Compound & System & Method & Remark & Local magnetic moment on the Pt atom in charge state +1, within its PAW sphere [μ_B] \\
\hline
rutile GeO$_2$ & platinum interstitial & DFT (r2SCAN) & the spin is unsure; a lower state may be missing & 0.60 \\